C1 N1 V1 Zr1 [R-3m]
functional: DFT (r2SCAN)
lattice constant a: 3.114 Å
lattice constant c: 30.40 Å

Cu1 O3 Si1 [Pmma], vanadium-on-Cu substitution, 12.5% V-doped
functional: r2SCAN+D3(BJ)
remark: not the ground state
lattice constant a: 8.811 Å
lattice constant b: 2.839 Å
lattice constant c: 4.526 Å
mean distance from the doped site to its 4 nearest neighbours: 1.931 Å
change in volume per atom: 0.176 %

B2 K1 O6 Sb1 [R-3]
functional: hybrid DFT (HSE06)
lattice constant a: 4.885 Å
lattice constant c: 18.43 Å

S3 Sc2 [Fddd], Au-on-Sc substitution (Au(Sc)) (site 1 of 2), 1/16 substitution
functional: hybrid DFT (HSE06)
lattice constant a: 7.445 Å
lattice constant b: 10.36 Å
lattice constant c: 22.23 Å
mean distance from the doped site to its 6 nearest neighbours: 2.602 Å
change in volume per atom: 0.500 %

ordered Mg0.25Cd0.75S [P-4m2], Be-on-Mg substitution (Be(Mg)), 1/4 substitution
functional: DFT (r2SCAN)
lattice constant a: 4.086 Å
lattice constant c: 11.52 Å
mean distance from the doped site to its 4 nearest neighbours: 2.180 Å
change in volume per atom: -2.629 %

Al2 Ga1 N3 [C2/m]
functional: hybrid DFT (HSE06)
lattice constant a: 12.61 Å
lattice constant b: 2.894 Å
lattice constant c: 5.794 Å
density: 5.347 g/cm³
mean distance to the nearest neighbour: 2.025 Å
β of the conventional cell: 103.3 °

Ag1 Al1 Sn1 Te4 [I-4], Zn-on-Al substitution (Zn(Al)), 1/5 substitution
functional: DFT (r2SCAN)
lattice constant a: 6.271 Å
lattice constant c: 11.97 Å
mean distance from the doped site to its 4 nearest neighbours: 2.657 Å
change in volume per atom: -1.103 %

Ge1 In2 O7 Si1 [Cm], Cd-on-In substitution (Cd(In)), 1/6 substitution
functional: DFT (r2SCAN)
lattice constant a: 6.707 Å
lattice constant b: 8.763 Å
lattice constant c: 4.833 Å
mean distance from the doped site to its 6 nearest neighbours: 2.315 Å
change in volume per atom: 1.127 %